wurtzite GaN (P63mc), Mn on Ga's site next to O on N's site, in its lowest form at each charge; r2SCAN meta-GGA (remark: the pair may not be bound; not checked against measurements); E(2+/+) - E_VBM 0.21 eV; d(E_T − E_V)/dp, +2/+1 level 1 meV/GPa; pressure coefficient of E_C − ε(+2/+1) 35 meV/GPa
baddeleyite (zirconia), substitutional selenium on the oxygen site (Se(O)), 3-fold Zr-coordinated O site, mean distance 2.09 Å, total magnetic moment 1 μB for q = +1 and 0 μB for q = 0; r2SCAN meta-GGA (remark: it has rearranged away from the named sites; one charge is never the lowest (negative U); this method missed its lab check); E(+/0) - E_VBM 1.32 eV; E_CBM - E(+/0) 2.83 eV
argutite (germanium dioxide), substitutional ruthenium on the germanium site (Ru(Ge)), overall spin moment 2 μB when the defect charge is 0, 1 μB when it is -1; DD-r²SCAN; E(0/−) - E_VBM 3.46 eV; E_CBM - E(0/−) 1.54 eV
InGaZnO4 (P2/m), Mg on Zn's site next to N on O's site, with its cations ordered, on the O site with 2 Ga + 2 Zn neighbours at a mean 1.99 Å, net spin 2 μB at charge +3 and 1 μB at charge +2, in a metastable form at charge +3; r2SCAN meta-GGA (remark: one charge is never the lowest (negative U); the pair isn't bound at some charges; one charge would lose its carrier to a band; this method missed its lab check); E(3+/2+) - E_VBM -0.13 eV; E_CBM - E(3+/2+) 1.92 eV
complex of Cl_Se and an adjacent in-plane V_Se in a free-standing 2H-phase MoSe2 monolayer; rev-vdW-DF2 (remark: such values missed their lab check); E(+/0) - E_VBM 0.53 eV; E_CBM - E(+/0) 0.97 eV; charge-state transition energy E(+1/0) on the absolute vacuum scale -5.01 eV; E(0/−) - E_VBM 1.48 eV; E_CBM - E(0/−) 0.02 eV; charge-state transition energy E(0/-1) on the absolute vacuum scale -4.06 eV
Si_Se point defect in suspended monolayer 1T-SnSe2; r²SCAN+rVV10+SOC (remark: one charge is never the lowest in HSE06 (negative U); such values missed their lab check); E(−/2−) - E_VBM 1.77 eV; E_CBM - E(−/2−) -0.70 eV; charge-state transition energy E(-1/-2) on the absolute vacuum scale -4.52 eV
low quartz (silica), pair made of substitutional germanium on the silicon site and a missing oxygen atom (Ge(Si)–v(O)), overall spin moment 1 μB when the defect charge is -1, 0 μB when it is -2; HISS (remark: the same atoms are lower as another defect; this method missed its lab check); E(−/2−) - E_VBM 8.20 eV; E_CBM - E(−/2−) 0.77 eV
cadmium telluride, cadmium divacancy (v(Cd)–v(Cd)), charge-state-specific ground-state geometry; DD-r²SCAN (remark: the pair may not be bound; not checked against measurements); E(2−/3−) - E_VBM 1.29 eV; d(E_T − E_V)/dp, -2/-3 level -74 meV/GPa; pressure coefficient of E_C − ε(-2/-3) 158 meV/GPa
one excess Sc atom in methyl-terminated silicate glass (SiCOH) having 2 methyl groups per 3 Si atoms, ensemble mean over amorphous models, lowest-energy site in each; r²SCAN+rVV10 on r²SCAN geometries (remark: not checked against measurements; the glass is a bond-switching model); E(2+/+) - E_VBM 1.93 eV; E(+/0) - E_VBM 4.55 eV
bixbyite indium oxide, pair made of substitutional gallium on the indium site and substitutional molybdenum on the indium site (Ga(In)–Mo(In)), charge-state-specific ground-state geometry; DD-r²SCAN (remark: its two charges lie on unlike sites or axes; not checked against measurements); E(3+/2+) - E_VBM 1.89 eV; d(E_T − E_V)/dp, +3/+2 level -25 meV/GPa; pressure coefficient of E_C − ε(+3/+2) 61 meV/GPa
cubic BAs (F-43m), Sb on B's site, net spin 0 μB at charge +2 and 1 μB at charge +1; HSE06 hybrid DFT; E(2+/+) - E_VBM 1.02 eV; E_CBM - E(2+/+) 0.81 eV
interstitially incorporated Ru in amorphous WO3, ensemble mean over amorphous models, lowest-energy site in each; r2SCAN meta-GGA (remark: not checked against measurements; a learned potential made the glass; charge or spin leaves the guest in some cells; inside a band); E(+/0) - E_VBM 2.94 eV
zinc-blende ZnS (F-43m), interstitial K; DD-RSH-CAM (remark: a lower state may be missing; this method missed its lab check); E(+/0) - E_VBM 3.63 eV; E_CBM - E(+/0) 0.47 eV
monoclinic boron carbide (Cm, monoclinic), substitutional tellurium on the carbon site (Te(C)), lattice site of multiplicity 2 and Wyckoff letter a, bonded to 6 B, bond lengths averaging 1.74 Å; G0W0@r²SCAN + r²SCAN relaxation energies (remark: an unsure finite-size correction; the host's gap may be too narrow; not converged with the cell's size; not checked against measurements); E(2+/0) - E_VBM 2.15 eV
silicon, pair made of platinum at a substitutional site and tin at a substitutional site (Pt(Si)–Sn(Si)), charge-state-specific ground-state geometry; DD-r²SCAN (remark: the spin is unsure); E(0/−) - E_VBM 0.95 eV; d(E_T − E_V)/dp, 0/-1 level 4 meV/GPa; pressure coefficient of E_C − ε(0/-1) -21 meV/GPa
substitutional defect Si_S in an unsupported GaS sheet one monolayer thick; r²SCAN+rVV10+SOC (remark: such values missed their lab check); E(2+/+) - E_VBM -0.69 eV; E_CBM - E(2+/+) 3.49 eV; charge-state transition energy E(+2/+1) on the absolute vacuum scale -7.18 eV; E(+/0) - E_VBM 0.04 eV; E_CBM - E(+/0) 2.77 eV; charge-state transition energy E(+1/0) on the absolute vacuum scale -6.46 eV
magnesium oxide, substitutional nitrogen on the oxygen site (N(O)), overall spin moment 1 μB when the defect charge is 0, 0 μB when it is -1; HSE06 hybrid DFT; E(0/−) - E_VBM 2.44 eV; E_CBM - E(0/−) 4.10 eV
4H-SiC (P63mc), C on Si's site next to Cl on C's site, on the hexagonal site of C and the quasi-cubic site of Si, net spin 0 μB at charge +3 and 1 μB at charge +2, in a metastable form at charge +2; r2SCAN meta-GGA (remark: this method missed its lab check); E(3+/2+) - E_VBM 0.55 eV; E_CBM - E(3+/2+) 2.06 eV
zinc-blende GaAs (F-43m), interstitial Ta, net spin 3 μB at charge +2 and 2 μB at charge +1; HSE06 hybrid DFT; E(2+/+) - E_VBM 0.88 eV; E_CBM - E(2+/+) 0.46 eV
single titanium adatom on a free-standing 2H-WSe2 monolayer compressed biaxially by 2%; r²SCAN+rVV10+SOC (remark: the same atoms are lower as another defect; such values missed their lab check); E(+/0) - E_VBM 0.67 eV; E_CBM - E(+/0) 0.76 eV; charge-state transition energy E(+1/0) on the absolute vacuum scale -4.36 eV; E(0/−) - E_VBM 1.72 eV; E_CBM - E(0/−) -0.30 eV; charge-state transition energy E(0/-1) on the absolute vacuum scale -3.30 eV
luzonite Ga0.75Al0.25As, nickel interstitial (Ni(i)), alloy with ordered site occupancies; r²SCAN with HSE06 band edges (remark: a lower state may be missing; less sure for a partly filled d or f shell); E(+/0) - E_VBM 0.37 eV; E_CBM - E(+/0) 1.30 eV
Dy2O3 (Ia-3), Re on Dy's site, on the 8a site with 6 O neighbours at a mean 2.28 Å; HSE06 hybrid DFT (remark: spin-orbit coupling matters here, and is left out; less sure for a partly filled d or f shell; the host's gap may be too narrow); E(4+/3+) - E_VBM 1.00 eV; E_CBM - E(4+/3+) 4.46 eV; E(3+/2+) - E_VBM 1.76 eV; E_CBM - E(3+/2+) 3.70 eV; E(2+/+) - E_VBM 2.35 eV; E_CBM - E(2+/+) 3.11 eV
cubic ordered Mg0.125Zn0.875Se (F-43m, cubic), arsenic interstitial (As(i)), alloy with ordered site occupancies; DD-RSH-CAM (remark: a lower state may be missing; a charge may not be stable; this method missed its lab check); E(+/0) - E_VBM 1.89 eV; E_CBM - E(+/0) 1.31 eV; E(0/−) - E_VBM 2.09 eV; E_CBM - E(0/−) 1.11 eV
orthorhombic ordered Mg0.5Zn0.5O (Pmc2_1, orthorhombic), substitutional tin on the magnesium site (Sn(Mg)), alloy with ordered site occupancies; HSE06 hybrid DFT (remark: a charge may not be stable; the host's gap may be too narrow); E(2+/+) - E_VBM 2.88 eV; E_CBM - E(2+/+) 0.98 eV; E(+/0) - E_VBM 3.01 eV; E_CBM - E(+/0) 0.86 eV
C-type yttrium oxide, substitutional hafnium on the yttrium site (Hf(Y)), Y site, CN = 6 (O), d_avg = 2.28 Å, M = 1 μB (q = 0), 0 μB (q = -1), metastable at q = 0; HISS (remark: this method missed its lab check); E(0/−) - E_VBM 6.07 eV; E_CBM - E(0/−) 0.35 eV
rhombohedral yttrium oxyfluoride (R-3m, rhombohedral), substitutional rhenium on the yttrium site (Re(Y)); DD-RSH-CAM (remark: spin-orbit coupling matters here, and is left out; less sure for a partly filled d or f shell; the host's gap may be too wide); E(2−/3−) - E_VBM 7.32 eV; E_CBM - E(2−/3−) 1.20 eV
an extra Au atom in amorphous Si3N4, mean over cells' lowest sites; r2SCAN meta-GGA (remark: not checked against measurements; a learned potential made the glass; the guest binds to a flaw of the glass in some cells; charge or spin leaves the guest in some cells; inside a band); E(2+/+) - E_VBM -0.24 eV
YAG (Y3Al5O12) (Ia-3d), Ag on Al's site, on the 16a site with 6 O neighbours at a mean 1.92 Å; G0W0@r²SCAN + r²SCAN relaxation energies (remark: less sure for a partly filled d or f shell; the host's gap may be too narrow; a doubtful quasiparticle; not converged with the cell's size; not checked against measurements); E(2+/+) - E_VBM 1.23 eV
ordered Hf0.5Zr0.5O2 (P-1, triclinic), palladium interstitial (Pd(i)), alloy with ordered site occupancies; r²SCAN with HSE06 band edges (remark: a lower state may be missing; less sure for a partly filled d or f shell; an unsure finite-size correction; the host's gap may be too narrow); E(3+/2+) - E_VBM 0.52 eV; E_CBM - E(3+/2+) 4.86 eV
triclinic ordered GeSe0.25S0.75 (P-1, triclinic), substitutional silicon on the sulfur site (Si(S)), ordered alloy, Wyckoff position 2i, coordinated by 3 Ge at an average distance of 2.44 Å; HSE06 hybrid DFT; E(0/2−) - E_VBM 0.69 eV; E_CBM - E(0/2−) 0.95 eV
vanadium-on-zirconium defect in a suspended monolayer of 1T-ZrSe2; r²SCAN+rVV10 (remark: depends on the cell's size; the carrier is lower when delocalised; such values missed their lab check); E(2+/0) - E_VBM -0.46 eV; E_CBM - E(2+/0) 1.30 eV; charge-state transition energy E(+2/0) on the absolute vacuum scale -6.45 eV
sellaite (magnesium fluoride), silver interstitial (Ag(i)); DD-RSH-CAM (remark: a lower state may be missing; less sure for a partly filled d or f shell; the carriers may be the host's own; a charge may not be stable; the host's gap may be too wide; the guest may have taken a host atom's site; this method missed its lab check); E(3+/2+) - E_VBM 2.09 eV; E_CBM - E(3+/2+) 12.13 eV